r²SCAN on HSE06 geometries gives Na_Ga in zinc-blende GaAs in F-43m (charge -1, spin 1/2, about C3v symmetry, nucleus: As with 3 Ga at 2.40 to 2.41 Å and 1 Na at 2.65 Å, 4.55 Å from the atom with the most spin, mean of 3 alike) (remark: the isotropic part lacks core polarization; in a test radical the isotropic part was over 25% off the all-electron value) a Fermi contact hyperfine constant of ⁷⁵As of 9.74 MHz and a ⁷⁵As anisotropic HFCC (A∥ − A_iso)/2 of 6.65 MHz. PBEsol on HSE06 geometries predicts that the As_C–Mg_C center in cubic C in Fd-3m (charge 0, spin 1/2, about C3v symmetry, nucleus: As with 3 C at 1.83 to 1.84 Å and 1 Mg at 2.19 Å, part of the defect and with the most spin) (remark: the isotropic part lacks core polarization; in a test radical the isotropic part was over 25% off the all-electron value) has a Fermi contact hyperfine constant of ⁷⁵As of 2254 MHz and a ⁷⁵As anisotropic HFCC (A∥ − A_iso)/2 of 90.2 MHz.